| Formula | System | Method | Remark | ¹⁷O quadrupole coupling constant (C_Q) [MHz] | ηQ |
|---|---|---|---|---|---|
| amorphous-phase InGaZnO4 | O atom (neighbours Ga at 2.05 Å (which has 6 O), In at 2.11 Å (6 O), In at 2.15 Å (3 O), In at 2.25 Å (5 O); 2.14 Å from the defect) at an O vacancy (charge 0; the missing O was bonded to 3 In and 1 Ga; nearest metals In at 1.7 Å, In at 2.2 Å, Ga at 2.2 Å, In at 2.3 Å and Ga at 3.5 Å) | HSE06 on r2SCAN geometries | such values missed their lab check; a learned potential made the glass; it may ionize in a larger cell | 0.90 | 0.62 |